Crystal	System	Functional	Remark	Result
amorphous oxide with a metal composition of In:Ga:Zn = 1:1:4	Zn atom (bonded to 4 O; to 5 O without the defect; 3.95 Å from the defect) at an O vacancy holding two H (charge 0; as two H on metals; the missing O was bonded to 2 Ga and 1 Zn; nearest metals Zn at 1.9 Å, Ga at 1.9 Å, Ga at 2.1 Å, Ga at 3.0 Å and Ga at 3.1 Å)	LAK on r²SCAN geometries	such values missed their lab check; a learned potential made the glass; includes a lasting rearrangement of the glass	quadrupole coupling C_Q of ⁶⁷Zn -29.1 MHz
amorphous oxide with a metal composition of In:Ga:Zn = 5:1:3	Zn atom (bonded to 4 O at 1.99 to 2.18 Å), pristine, quenched model 3	HSE06 on r²SCAN geometries	such values missed their lab check; a learned potential made the glass	quadrupole coupling C_Q of ⁶⁷Zn 37.0 MHz
amorphous oxide with a metal composition of In:Ga:Zn = 1:3:6	Zn atom (bonded to 4 O; 3.07 Å from the defect) at an O vacancy holding one H (charge -1; as H on metal; the missing O was bonded to 2 In, 1 Ga and 1 Zn; nearest metals In at 2.0 Å, Zn at 2.0 Å, Ga at 2.5 Å, In at 2.6 Å and Zn at 3.1 Å)	r2SCAN	such values missed their lab check; a learned potential made the glass; the structure isn't a minimum in HSE06; metals trap two of the electrons, and in HSE06 such forms are almost never as stable as charge +1; includes a lasting rearrangement of the glass	quadrupole coupling C_Q of ⁶⁷Zn -16.5 MHz; field-gradient asymmetry η 0.62
amorphous oxide of In and Zn in the atomic ratio 1:3	Zn atom (bonded to 4 O at 1.90 to 2.04 Å) (the lower in coupling of 2 such), pristine, quenched model 2	r2SCAN	such values missed their lab check; a learned potential made the glass	quadrupole coupling C_Q of ⁶⁷Zn 18.1 MHz; field-gradient asymmetry η 0.67